| crystal | case | functional | remark | result |
|---|---|---|---|---|
| α-cristobalite SiO2(101) with 4.9 single silanols per nm² | reaction O-H* + BMe3 → O-BMe2* + CH4 (first ligand exchange), 1.63 nm² cell | r²SCAN+rVV10 | - | highest occupied level of the slab (after the step, with any gaseous product gone, relative to vacuum) -7.44 eV; lowest unoccupied level of the slab (after the step, with any gaseous product gone, relative to vacuum) -1.46 eV; change in the cell's outward dipole (after the step, with any gaseous product gone, from the surface before the step) 0.11 e Å |
| Cl/Si(100)-(2×1) with Cl-Si-Si-Cl dimers | etch step (*Si)2(*SiCl)SnCl + HCl(g) → (*Si)(*SiCl)SnCl2 + *SiH (HCl breaking the Sn-Si back bond; Sn in place of the reacting Si atom), A$_{cell}$ = 1.18 nm² | r²SCAN+rVV10 | its k-points omit Γ, so the gap may be too wide | highest occupied level of the slab (before the step, relative to vacuum) -6.24 eV; lowest unoccupied level of the slab (before the step, relative to vacuum) -4.77 eV |